formula, case, functional, surface energy γ [J m-2]
orthorhombic yttrium orthocobaltite, "(121) face, nonmagnetic calculation", DFT (r2SCAN), 1.74